DFT results

gas-phase ion-pair formation e⁻ + Ge(NMe2)3 → Ge(NMe2)2⁻ + NMe2⁺ (rearranged) + e⁻ by PBE0-D3(BJ)//ωB97X-D3(BJ) (remark: not checked against measurements) => thermochemical threshold at 0 K 6.83 eV
RhCl₃* → RhCl₂* + Cl* on the Si-terminated MnP-type RhSi(011) surface (b < a < c setting) with 12.6 Si nm⁻² preadsorbed, slab area 1.58 × 10⁻¹⁴ cm² per cell by optB88-vdW//rev-vdW-DF2 (remark: the same calculation in rev-vdW-DF2 missed its lab check on clean surfaces' barriers; the surface itself rearranges; the layer rearranges into a higher form than its reference, and a lower one may exist; it may split as it lands; the search may have missed a lower arrangement of the layer; only an estimate, as no saddle converged) => activation energy from the adsorbed reactant 0.43 eV